K$_3$Lu$_3$Se$_4$S$_2$ [C2/m] was studied in DFT (PBEsol) (remark: doubtful), where its mean electron mass equals 0.52 m_e.

Within DFT (PBEsol), GePtO$_4$ [P2/m] is found to have a mean electron mass of 2.03 m_e.

Within DFT (PBEsol), Rb$_2$LiZrOF$_5$ [I4mm] (remark: doubtful) is found to have a mean electron mass of 7.17 m_e.

Cs$_2$CaCdBi$_2$ [P$\bar{4}$m2] was studied in r2SCAN meta-GGA, where its mean electron mass equals 0.11 m_e.